Calculated properties

Compound  Symmetry  experiment  Functional  Volumetric mass density [g/cm3]  Atomisation energy per atom [eV per atom]
BiCl3  Pnma  BiCl3 (Pna21): density = 4.75 g/cm³ (printed as specific gravity); BiCl3 (phase not stated): cohesive energy = 2.47 eV per atom (heats of formation)  r2SCAN+rVV10  5.04  2.84